Simulation summary

compound, case, functional, remark, A_iso(²⁹Si) [MHz], anisotropic HF interaction constant b for ²⁹Si (defined by A∥ = a + 2b) [MHz]
silicon-I, "substitutional indium atom next to a substitutional aluminum atom (In_Si–Al_Si), charge -1, spin 1/2, about C3v symmetry, nucleus: Si with 3 Si at 2.33 to 2.34 Å and 1 In at 2.52 Å, 4.17 Å from the atom with the most spin, mean of 3 alike", hybrid DFT (HSE06), the isotropic part lacks core polarization, -5.78, -3.37
beta-silicon nitride, "oxygen dopant on a nitrogen site next to a carbon dopant on a silicon site (O_N–C_Si), charge -2, spin 1/2, on the N site with 3 Si at a mean 1.74 Å, about C1 symmetry, nucleus: Si with 4 N at 1.72 to 1.77 Å, 3.04 Å from the atom with the most spin", PBEsol on HSE06 geometries, the isotropic part lacks core polarization, -24.2, -3.00
low quartz (silica), "oxygen vacancy defect next to a carbon dopant on a silicon site (Vac_O–C_Si), charge -1, spin 1/2, about C1 symmetry, nucleus: Si with 5 O at 1.64 to 1.88 Å, 2.79 Å from the atom with the most spin", hybrid DFT (HSE06), the isotropic part lacks core polarization, -76.7, -3.93
beta-silicon carbide, "interstitial hydrogen next to a silicon vacancy defect (H_i–Vac_Si), 3C polytype, charge 0, spin 3/2, about C3v symmetry, nucleus: Si with 4 C at 1.85 to 1.89 Å, 1.85 Å from the atom with the most spin, mean of 6 alike", PBEsol on HSE06 geometries, a state with opposed spins is lower; not HSE06's ground state; the isotropic part lacks core polarization, 8.19, 0.09